[GGA-PBEsol] rutile germania (P4₂/mnm, no. 136), Mgᵢ, charge +2: distance from Mg to O (the 2 nearest O) = 1.86 Å, stretching force constant between Mg and O (the 2 nearest O) = 12.8 eV/Å², distance from Mg to O (the 3rd to 6th nearest O) = 2.05 Å, stretching force constant between Mg and O (the 3rd to 6th nearest O) = 3.1 eV/Å²